{"formula": "In2Ga2BAs5", "sg": "I-4m2", "xc": "GAM", "enthalpy of formation [eV per atom]": 0.06}
{"formula": "Ga4PAs3", "sg": "P-4m2", "xc": "r2SCAN-L", "enthalpy of formation [eV per atom]": -0.43}
{"formula": "AgHg2GaTe4", "sg": "I-42m", "xc": "r2SCAN", "enthalpy of formation [eV per atom]": -0.27}
{"formula": "SrMgCu2Zn2", "sg": "P-3m1", "xc": "PET-OMat-S (machine-learned potential)", "enthalpy of formation [eV per atom]": -0.19}
{"formula": "Sc4In2N", "sg": "I4/mmm", "xc": "MACE-MPA-0 (machine-learned potential)", "enthalpy of formation [eV per atom]": -0.81}
{"formula": "ScTaB4", "sg": "P6/mmm", "xc": "RPA@r2SCAN", "enthalpy of formation [eV per atom]": -0.90}
{"formula": "A15 V3Ge", "sg": "Pm-3n", "xc": "RPA@PBEsol", "remark": "doubtful: it includes the strain energy of another functional's geometry", "enthalpy of formation [eV per atom]": -0.38, "experiment": "formation enthalpy -141.2 kJ/mol (cubic, 298 K)"}
{"formula": "Fr2ZnCdI6", "sg": "P-3m1", "xc": "AM05", "remark": "doubtful: it includes the strain energy of another functional's geometry", "enthalpy of formation [eV per atom]": -0.98}
{"formula": "TaNbMo8", "sg": "P-1", "xc": "PET-MAD-S 1.6 (machine-learned potential)", "enthalpy of formation [eV per atom]": -0.07}
{"formula": "SrNi2Cu3", "sg": "P6/mmm", "xc": "r2SCAN", "enthalpy of formation [eV per atom]": -0.01}
{"formula": "Ga2CO", "sg": "P-4m2", "xc": "RPA@r2SCAN", "enthalpy of formation [eV per atom]": -0.76}
{"formula": "Y2ZnCo3", "sg": "R-3m", "xc": "PET-OMat-S (machine-learned potential)", "enthalpy of formation [eV per atom]": -0.20}